DFT results

Q: What does r2SCAN give for orthorhombic CsCuSe4 (P212121)?
A: The density is 4.69 g/cm³, the energy above competing phases is -6 meV/atom and the cohesive energy is 2.96 eV/atom.

Q: What does r2SCAN give for V9C2N4 (P-3c1)?
A: The density is 6.05 g/cm³, the cohesive energy is 6.07 eV/atom and the states at Fermi level is 0.345 per eV per atom.

Task: estimate the r²SCAN+rVV10 result for Tl2CN2 (P-1).
Answer: density 7.60 g/cm³, energy above competing phases 83 meV/atom and cohesive energy 4.34 eV/atom

Q: What does r²SCAN+rVV10 give for Ca3Cu2O5 (Immm)?
A: The density is 4.54 g/cm³, the energy above competing phases is 4 meV/atom and the cohesive energy is 5.22 eV/atom.

Q: What does r²SCAN+rVV10 give for rhombohedral BaSn2P2 (R-3m)?
A: The density is 4.55 g/cm³, the energy above competing phases is 89 meV/atom and the cohesive energy is 3.78 eV/atom.

Q: What does r2SCAN give for Zr7GeO16 (P1)?
A: The density is 5.77 g/cm³, the energy above competing phases is 47 meV/atom and the cohesive energy is 7.17 eV/atom.

Task: estimate the r2SCAN result for tetragonal Ba4Mg (I4/mmm).
Answer: density 3.30 g/cm³, cohesive energy 2.00 eV/atom and states at Fermi level 0.82 per eV per atom

Q: What does rev-vdW-DF2 give for trigonal Bi3Te4 (P-3m1)?
A: The density is 7.74 g/cm³, the energy above competing phases is -1 meV/atom and the states at Fermi level is 0.01 per eV per atom.

Task: estimate the r2SCAN result for DyMnO3 (P63cm).
Answer: density 7.15 g/cm³ and energy above competing phases -32 meV/atom

Task: estimate the r2SCAN result for rhombohedral Sr3SeO6 (R-3).
Answer: density 5.25 g/cm³, energy above competing phases 30 meV/atom and cohesive energy 4.78 eV/atom

Q: What does r²SCANh give for orthorhombic Ag16Sn7WTe8S16 (Fmm2)?
A: The density is 5.47 g/cm³ and the energy above competing phases is 79 meV/atom.

Q: What does r2SCAN give for Pd5TlP (P4/mmm)?
A: The density is 11.46 g/cm³, the energy above competing phases is -39 meV/atom, the cohesive energy is 4.15 eV/atom and the states at Fermi level is 0.15 per eV per atom.

Q: What does r²SCANh give for InTi15O32 (P-4m2)?
A: The density is 4.04 g/cm³ and the energy above competing phases is 52 meV/atom.

Task: estimate the r2SCAN result for orthorhombic PuOsSi (Pnma).
Answer: density 14.34 g/cm³, energy above competing phases -10 meV/atom, cohesive energy 5.94 eV/atom and states at Fermi level 0.57 per eV per atom

Task: estimate the PBEsol result for orthorhombic Th5AsSe4 (Immm).
Answer: density 10.10 g/cm³, energy above competing phases 1 meV/atom and states at Fermi level 0.68 per eV per atom

Q: What does r2SCAN give for MgPd16Si15 (Cm)?
A: The density is 7.50 g/cm³, the energy above competing phases is 8 meV/atom, the cohesive energy is 4.82 eV/atom and the states at Fermi level is 0.24 per eV per atom.

Task: estimate the r2SCAN result for Fe2CoSi (P4/nmm).
Answer: density 7.58 g/cm³, energy above competing phases 2 meV/atom, cohesive energy 5.00 eV/atom and states at Fermi level 0.55 per eV per atom

Task: estimate the r2SCAN result for CePtBi (F-43m).
Answer: density 11.16 g/cm³, energy above competing phases -85 meV/atom and cohesive energy 5.10 eV/atom

Task: estimate the r2SCAN result for cubic TiMoTc2 (Fm-3m).
Answer: density 9.50 g/cm³, energy above competing phases -50 meV/atom, cohesive energy 6.11 eV/atom and states at Fermi level 0.32 per eV per atom

Q: What does r2SCAN give for orthorhombic LaAuAl (Pnma)?
A: The density is 8.67 g/cm³, the energy above competing phases is 23 meV/atom, the cohesive energy is 4.44 eV/atom and the states at Fermi level is 0.81 per eV per atom.

Task: estimate the r2SCAN result for cubic MgPt3 (Pm-3m).
Answer: density 16.70 g/cm³, energy above competing phases -45 meV/atom, cohesive energy 5.31 eV/atom and states at Fermi level 0.94 per eV per atom

Task: estimate the r2SCAN result for monoclinic InNb3O9 (P21).
Answer: density 5.66 g/cm³, energy above competing phases 58 meV/atom and cohesive energy 6.29 eV/atom

Experimentally, SiP2O7 (AIII, monoclinic, P21/c) has a density of 3.046 g/cm³ (single crystal, X-ray density, X-ray diffraction).
Q: What does r2SCAN give for SiP2O7 (P63/m)?
A: The density is 2.90 g/cm³, the energy above competing phases is 6 meV/atom and the cohesive energy is 5.61 eV/atom.

Experimentally, Rh2Si (Pnma) has a density of 9.9 g/cm³ (α-Co2Si type).
Q: What does r2SCAN give for Rh2Si (Pnma)?
A: The density is 9.85 g/cm³, the energy above competing phases is -34 meV/atom, the cohesive energy is 5.91 eV/atom and the states at Fermi level is 0.75 per eV per atom.